DFT results

Q: What does B3LYP-D4/C-PCM with no outer waters give for Cu(S2O3)(H2O)3⁻ (aq) (roughly seesaw, singlet, ligand bound by 1 S; ligand, in any protonation state: thiosulfate)?
A: The d(Cu–S_ligand) is 2.216 angstrom, the shortest bond distance between copper and an aqua ligand is 2.055 angstrom and the longest Cu–water bond distance is 2.391 angstrom.